Calculated properties

DFT-r2SCAN gives RhPdGe₂ (P2₁/c, no. 14) a formation energy from the elements of -0.51 eV atom⁻¹. Our DFT code (r²SCAN) gives Cu₂O:N (N_N = 10^15 cm⁻³, T_growth = 1100 °C, anion share = 0) a log₁₀(p/cm⁻³) of 20.52, an EA − EV of 0.160 eV, a log10 of the compensating charge concentration in cm⁻³ of 17.31 and a supersaturation expressed as a chemical potential difference of -0.659 eV. DFT-r2SCAN predicts that chalcopyrite-type LiPN₂ has a magnetic moment of 0.00 Bohr magnetons per atom. DFT-HSE06 predicts that Ra2Ca2Bi2O (I4/mmm) has a calculated Eg of 0.93 eV. Our DFT code (PBEsol) gives AlN: AlN with 1 C added, and 1 Al and 2 N removed, in charge state +1, structure 319776 an E_rel (start = 0) of -1.13 eV. DFT-PBE predicts that the Co Σ5(310) grain boundary co-doped with B and W has an EGB of -0.621 J m⁻², an interfacial work of separation of 4.97 J m⁻², a segregation energy E_seg of the most weakly bound solute atom of -0.783 eV and a GB expansion of 1.01 Å. r²SCAN+rVV10 predicts that Th₂Ni₂In(210) (P4/mbm, no. 127) (no spin) has a surface energy per unit area of 1.65 J m⁻². DFT-PBE predicts that BaMgAs (P4/nmm) has a formation energy from the elements of -0.78 eV atom⁻¹. Our DFT code (PBEsol) predicts that Si: silicon with 2 B added and 4 Si removed, in charge state −1, structure 3908e3 has an E_rel (start = 0) of -3.17 eV. r²SCAN+rVV10 gives Gd₂SnI₂ (P3̄m1, no. 164) a theoretical density of 6.34 g cm⁻³, a decomposition energy (negative if stable) of -18 meV/atom and a cohesive energy (E_coh) of 4.27 eV atom⁻¹. DFT-r2SCAN predicts that La4CO4 (R-3m) has a magnetic moment of 0.00 Bohr magnetons per atom. B3LYP-D3(BJ) energies with OrbMol vibrations in transition-state theory and a hole-coating simulation gives 1-(azetidin-1-yl)-1-methyl-N-(propan-2-yl)silanamine at 150 °C a log₁₀ of the slower surface's fractional coverage θ_slow of -11.0. Our DFT code (PBE-D3) gives SiMe(C(F)(F)C(F)(F)F)2(N(C)C(C)(C)C), 100 °C a transition state energy ETS on the oxide surface of 0.23 eV, a ΔE of reaction on oxide of -0.78 eV and a log (base 10) of the selectivity factor for oxide of 8.53. DFT-PBEsol predicts that SrPtAl₂ (Cmcm, no. 63) has a formation energy from the elements of -0.80 eV atom⁻¹. DFT-r2SCAN gives the (110) surface of NaHf4SiSb2 (I4/mcm) (another cut) a surface energy per unit area of 1.00 J m⁻². r²SCAN+rVV10 gives ReO3-type uranium(VI) oxide(100) a surface energy per unit area of 0.63 J m⁻². Our DFT code (PBE) gives Pt3Pd/Ru(0001), 115 °C, 2000 Pa a minimum site-exchange energy with the second layer of 0.79 eV, an O + H barrier height of 0.74 eV, a barrier height for OH + H of 0.34 eV and a log10(time to clean [s]) of -3.31. Our DFT code (PBEsol) gives GaN: GaN with 3 Be and 2 H added, and 3 Ga removed, in charge state −1, structure 4c6161 an E_rel (start = 0) of -1.50 eV. DFT-HSE06 gives TlInO2Br2 (P2/c) a calculated minimum vertical gap between the valence and conduction bands of 2.47 eV. r²SCAN+rVV10 gives the (001) surface of tetragonal CsN3 (I4/mcm) a surface energy per unit area of 0.33 J m⁻². DFT-PBEsol gives silicon (111) functionalized with a 2:1 mixed monolayer of bromine and CN (remark: counted from the hydrogen-terminated face) an induced surface stress of -0.299 N/m. VASP (RPBE) predicts that the Pt/Co/Ru(0001) surface strained by −2% and held at 200 °C has a mean d-band energy of -2.62 eV, a minimum site-exchange energy with the second layer of 0.41 eV, a C–O stretching frequency of atop CO of 2063 cm⁻¹ and a desorption temperature of 132 K. VASP (PBE, rigid bands) gives H|Si2Ge1Si2|CH3 at −3% strain with 16.5×10¹² holes per cm² a band gap change due to the Stark effect of -27 meV. vdW-DF-cx gives In2ZrBr6 (P4/mnc) a magnetic moment of 0.00 Bohr magnetons per atom. r²SCAN+rVV10 gives the (010) surface of monoclinic Li3InCl6 (C2/m) an ionization potential of 7.75 eV. DFT-PBE predicts that H in the Rh matrix with 1000 ppm Ti solute at +1.5 GPa and a temperature of 136 °C (remark: positive pressure is hydrostatic tension) has a diffusion barrier of 0.468 eV and a binding energy of the trapping center of 0.0320 eV. DFT-r2SCAN predicts that ScMnAs (P-62m) has a formation energy from the elements of -0.96 eV atom⁻¹. HSE (33% exact exchange) gives SnSe:Na (N_Na = 10^17.5 cm⁻³, T_growth = 520 °C, anion share = 1) an EA − EV of 0.00300 eV. DFT-HSE06 gives Na2HgS2 (Ibam) a calculated minimum vertical gap between the valence and conduction bands of 2.14 eV. Our DFT code (r²SCAN) gives cubic BN, doped with 10^18.4 cm⁻³ Be, grown at 1700 °C with anion share 1 and 10^0 bar of hydrogen (remark: hydrogen from H2 or its compound with the anion, whichever gives it the lower chemical potential; in holes, at the solubility limit) a common logarithm of the doping limit per cubic centimetre of 19.56. r²SCAN+rVV10 predicts that YBiO₄ (C2/c, no. 15) has a calculated Eg of 1.42 eV. DFT-r2SCAN predicts that NaMg5O5F (P4/mmm) has a theoretical density of 3.49 g cm⁻³ and a cohesive energy (E_coh) of 4.97 eV atom⁻¹.